First-principles data

Q: What does r2SCAN+rVV10 give for Nb6 cluster adsorbed on clean TiN(100) (minimum-energy piled-up or vertical arrangement) (remark: the program warned about an electronic state)?
A: The minimum intra-cluster Nb-Nb bond length is 2.45 Å, the shortest bond length to surface N is 2.04 Å, the cluster net charge from Bader analysis is 0.90 e, the net Hirshfeld spin moment of the cluster is 1.1 μB and the binding energy of the cluster to the surface, relative to the free cluster in the same frozen geometry (positive if bound) is 15.31 eV.